First-principles data

formula; functional; H-P distance (reacting bond in the second reactant) [Å]; H-P Mayer bond order (reacting bond in the second reactant)
gas-phase protolysis MnCp2 + PH3 → Mn(PH2)Cp + CpH; ωB97X-D3(BJ); 1.42; 0.98